First-principles data

| formula | space group | system | theory | average nearest-neighbor distance [Å] | film thickness (nucleus to nucleus) [Å] | minimum interatomic distance [Å] |
|---|---|---|---|---|---|---|
| orthorhombic Fe5NiAl6 | Cmmm, #65 | (010) surface plane, 18.1 Å thin film | PBEsol | 2.439 | 16.54 | 2.401 |
| tetragonal ZrNb4Mn5 | P4/mmm, #123 | (110) surface plane, 8.6 Å thin film | PBEsol | 2.564 | 6.929 | 2.493 |